First-principles data

Si(100)-(2×1) surface made up of H–Si–Si–OH dimers with all OH groups on one side of the row, band of the O-H stretch of OH bonded to Si (3 modes per cell) at the reacting site before the step O-H* + HfCl4 → O-HfCl3* + HCl, slab model with a cell area of 1.2 nm²
functional: rev-vdW-DF2
harmonic wavenumber (intensity-weighted mean): 3650 cm-1

bixbyite In2O3 (space group Ia-3), nearest-neighbor O_i–H_i pair, charge +1, C1 symmetry, local vibrational mode: the 2nd highest of 4, a bend or wag of H across its bond to O
functional: RPBE at r2SCAN's lattice
harmonic wavenumber (80-site cell, one k-point): 1357 cm-1